Computed values

compound	case	functional	remark	energy of the transition state relative to the gas-phase reactant [eV]
dissociation of adsorbed CH3CH2OH into adsorbed CH3CH2O and H on I-precovered Mo(110) (5.3 I atoms per nm²)	1.12 nm² cell	optB88-vdW//rev-vdW-DF2	the same calculation in rev-vdW-DF2 missed its lab check on clean surfaces' barriers; the layer rearranges into a higher form than its reference, and a lower one may exist; any barrier to entering the layer is left out	-0.32
reaction chd* → cyclo[CH2CHCHCHCHCH]* + H* on Ru(0001) precovered with 1.3 dmbd per nm²	1.59 nm² cell, chd: 1,3-cyclohexadiene, dmbd: 2,3-dimethylbutadiene	optB88-vdW//rev-vdW-DF2	the same calculation in rev-vdW-DF2 missed its lab check on clean surfaces' barriers; any barrier to entering the layer is left out	-1.91